formula; functional; d(S-F) to the leaving ligand in the reactant [angstrom]; total Wiberg-Mayer bond index to the leaving ligand; relaxed stretching force constant of the bond being broken [N/m]; Bader fragment charge of the leaving ligand before dissociation [e]; bond snapping energy (electronic, unrelaxed fragments) [kJ/mol]
gas-phase reaction SF3 → SF2 + F; PBE0-D3(BJ); 1.659; 0.67; 313; -0.64; 278